Simulation summary

rVV10 predicts that VO2At (space group #63) has a formation energy of -1.92 eV per atom.

WC predicts that Ru4AlGe3 (space group #229) has a density of states within about 0.4 eV of the Fermi level of 0.357 states/eV per atom.